BaP (P-6m2), on the lattice of CaP by r²SCAN -> mean distance to the nearest neighbour 2.622 Å, mean distance from the Ba site to its 6 nearest neighbours 2.949 Å